Simulation summary

According to HSE06 hybrid DFT, TiOBr [Pmmn] (geometry from r2SCAN+U with rVV10 dispersion) has a calculated electronic band gap of 2.20 eV. As measured, it has a band gap of 1.65 eV (bulk).